DFT results

* Cu3In2ScO6 (C2/m), lattice fixed to that of Cu3In2AlO6: DFT (r2SCAN) average nearest-neighbor distance 1.873 Å, average Sc-site bond length (6 nearest neighbors) 2.076 Å
* InScAu2Si2 (P-6m2): DFT (r2SCAN) (remark: without LO-TO splitting) highest phonon wavenumber at q = 0 (without LO–TO splitting) 315 cm⁻¹
* B3PAsSb (Cm), +1.6% strain along [100], no Poisson relaxation: PET-OMAD-S (machine-learned potential) strain energy per atom 3.129 meV atom⁻¹, uniaxial stress (tension positive) 4.396 GPa
* Ni7Ge (Fm-3m), under biaxial strain of +3.6% in the (001) plane: HSE12 (remark: doubtful) strain energy per atom -13.43 meV atom⁻¹, average in-plane normal stress (+ tensile, − compressive) 9.671 GPa
* Ca2Hg2SiGe (P-6m2): DFT (LDA) formation energy per atom -0.53 eV/atom
* NaAuO2 (Cmcm): DFT-PBEsol lowest zone-center optical phonon frequency (negative if imaginary) 70.11 cm⁻¹, orientation-averaged phonon thermal conductivity at room temperature 4.808 W/(m·K), mean phonon thermal conductivity κph at room temperature, excluding phonon-isotope scattering 4.814 W/(m·K)
* Cd3ZnSe2Te2 (Amm2): DFT (r2SCAN) (remark: without LO-TO splitting) highest phonon wavenumber at q = 0 (without LO–TO splitting) 178 cm⁻¹
* FeCo2Pb (Fm-3m), lattice fixed to that of FeCo2Ge: hybrid DFT (HSE06) calculated bandgap energy 0.00 eV
* Fe2BiSbO8 (Immm), under uniaxial strain of +0.8% in the [100] direction: DFT (r2SCAN) calculated smallest valence-to-conduction band gap at the same k-point 0.938 eV
* Ti2ZnGe3 (Amm2): DFT-PBEsol θD from elastic constants 452.4 K
* SbAsO4 (I4_1/a): WC directionally averaged hole effective mass (harmonic mean) 0.958 m₀
* CsRbK2Br4 (P2/m), on the lattice of CsRbK2Cl4: DFT (r2SCAN) lowest zone-center optical phonon frequency (negative if imaginary) 23.26 cm⁻¹, average high-frequency dielectric constant 2.632, static refractive index n(0) averaged over directions 1.623
* Pd9AlIn2 (Immm), under biaxial strain of +0.8% in the (001) plane: HSEsol N(E) within ~0.4 eV of EF 0.281 states/eV per atom, strain energy per atom 1.224 meV atom⁻¹, average in-plane normal stress (+ tensile, − compressive) 1.478 GPa
* TiCu3 (Pmmn), under uniaxial strain of -1% in the [010] direction: DFT (r2SCAN) N(E) within ~0.2 eV of EF 0.621 states/eV per atom, strain energy per atom 0.527 meV atom⁻¹, uniaxial stress (tension positive) -1.398 GPa
* InAl2GaAs2Sb2 (Pm), under biaxial strain of -0.75% in the (010) plane: DFT (r2SCAN) unit cell dimension a 6.928 Å, b-axis length 4.280 Å, c lattice constant 7.291 Å, ρ 4.853 g/cm^3, average nearest-neighbor distance 2.530 Å, smallest first-neighbour distance of arsenic 2.428 Å
* AgHg2AlS4 (I-42m): hybrid DFT (HSE06) calculated bandgap energy 1.60 eV
* TaIrRhNi (Pmmm): RPA@r2SCAN formation energy per atom -0.55 eV/atom
* MgGe2O5 (Cmcm): rigid-ion Morse (force field) incompressibility 182 GPa
* Cu (Fm-3m), -1% uniaxial strain along [110]: HISS N(E) within ~0.2 eV of EF 0.208 states/eV per atom, ⟨vF⟩ 15.57 10⁵ m/s
* PtSnTe3S (P3m1): rev-vdW-DF2 (remark: without LO-TO splitting) highest phonon wavenumber at q = 0 (without LO–TO splitting) 217 cm⁻¹
* MoCoRh5Pb (Pmmm): hybrid DFT (HSE06) calculated bandgap energy 0.00 eV
* Cs2GeCl2Br2 (I4/mmm): DFT (r2SCAN) directionally averaged hole effective mass (harmonic mean) 0.263 m₀
* Ag2CuIn (I4/mmm): DFT-PBEsol mean atomic volume 16.4 Å3/atom
* YMnSi (P4/nmm), on the lattice of LaMnSi: r2SCAN+D3(BJ) magnetic moment per atom 0.66 μ_B/atom